When Sr3ZnO4 (space group I-42m) is calculated with GGA-PBEsol, the electron effective mass is 0.38 electron masses.